Computed values

HgSnSeTe [R3m] | rVV10 (remark: doubtful) | ΔE (vs. Amm2 phase) -83.16 meV per atom
W-Ir-Co compound WIr2Co [Ama2] | BEEF-vdW (remark: doubtful) | ΔE (vs. Amm2 phase) 7.14 meV per atom
rhombohedral BaTiO3 | rigid-ion Morse (force field) | ΔE (vs. Amm2 phase) 0.00 meV per atom
CoCu [R-3m] | r²SCAN (remark: doubtful: it includes the strain energy of another functional's geometry) | ΔE (vs. Amm2 phase) 0.83 meV per atom